rev-vdW-DF2 run on Cu2SSe (P3m1), -1.5% uniaxial strain along [11-20], other dimensions held finished: density of states within about 0.4 eV of the Fermi level = 0.323 states/eV per atom, energy relative to the unstrained cell = 1.661 meV/atom, uniaxial stress, positive in tension = -1.811 GPa
PBE run on Ta5NbV2C8 (P2/m, no. 10) finished: density of states within about 0.4 eV of the Fermi level = 0.393 states/eV per atom
PBEsol run on Ti2NbN3 (C2/m, no. 12), -2% biaxial strain in the (001) plane finished: density of states within about 0.4 eV of the Fermi level = 0.425 states/eV per atom, energy relative to the unstrained cell = 12.98 meV/atom, mean in-plane stress, positive in tension = -10.85 GPa
LDA (VWN) run on Ni2Ge (Pnma) finished: density of states within about 0.4 eV of the Fermi level = 0.467 states/eV per atom
PBEsol run on Pt7NiGe3Si5 (Pm, no. 6), +2.4% biaxial strain in the (001) plane, other dimensions held finished: density of states within about 0.4 eV of the Fermi level = 0.290 states/eV per atom, energy relative to the unstrained cell = 20.08 meV/atom, mean in-plane stress, positive in tension = 8.513 GPa
LDA run on Sc2Ge2Te5 (P3m1, no. 156), P3m1 order with 36% unlike pairs finished: density of states within about 0.4 eV of the Fermi level = 0.242 states/eV per atom
r2SCAN run on Mo3NbS5Se3 (P3m1, no. 156) finished: density of states within about 0.4 eV of the Fermi level = 0.231 states/eV per atom
PBEsol run on HfZrSi4 (Pmma) finished: density of states within about 0.4 eV of the Fermi level = 0.250 states/eV per atom
PBE run on cattierite (CoS2), at 1.5 GPa finished: density of states within about 0.4 eV of the Fermi level = 0.537 states/eV per atom, spin polarisation near the Fermi level = 30.60 %, largest spin moment on one atom = 0.745 μB [measured: CoS2 (pyrite type, Pa-3) at ambient pressure: ordered moment = 0.882 μB (single crystal, for Co, 20 K, unpolarised neutron diffraction)]
r2SCAN run on Sc3Co2Ge3 (Cmcm), +2% biaxial strain in the (001) plane, other dimensions held finished: density of states within about 0.4 eV of the Fermi level = 0.626 states/eV per atom, energy relative to the unstrained cell = 10.88 meV/atom, mean in-plane stress, positive in tension = 5.309 GPa
PBE run on AuCuSn2 (P-3m1, no. 164), +3% biaxial strain in the (0001) plane finished: density of states within about 0.4 eV of the Fermi level = 0.356 states/eV per atom
PBE run on Ag5In3Sb4 (Pmm2) finished: density of states within about 0.4 eV of the Fermi level = 0.378 states/eV per atom
PBEsol run on HfTi7Si8 (Pmmm, no. 47), +1.6% uniaxial strain along [010], other dimensions held finished: density of states within about 0.4 eV of the Fermi level = 0.587 states/eV per atom, energy relative to the unstrained cell = 2.567 meV/atom, uniaxial stress, positive in tension = 3.966 GPa
PBE run on Sn3C2Ge (P3m1), at 4 GPa finished: density of states within about 0.4 eV of the Fermi level = 0.183 states/eV per atom
r2SCAN+rVV10 run on La2CoIn8 (P4/mmm) finished: density of states within about 0.4 eV of the Fermi level = 0.448 states/eV per atom
PBE run on HfZrN2 (P2/m, no. 10) finished: density of states within about 0.4 eV of the Fermi level = 0.305 states/eV per atom, energy relative to the C2/m order = 7.930 meV/atom